1. amorphous InGaZnO4, Ga atom (bonded to 5 O; 3.47 Å from the defect) at an O vacancy (charge +2; the missing O was bonded to 1 In, 2 Ga and 1 Zn; nearest metals Ga at 2.2 Å, Ga at 2.2 Å, In at 2.3 Å, Zn at 2.7 Å and In at 3.3 Å): DFT-r2SCAN (remark: not checked against measurements; a learned potential made the glass; without the cell's charged background, about 0.2 eV higher per unit of positive charge; with the core hole its sign may differ) initial-state Ga 1s binding-energy shift (relative to its element's mean in the defect-free film) 0.31 eV, initial-state Ga 1s binding-energy shift (relative to the same atom without the defect) -0.02 eV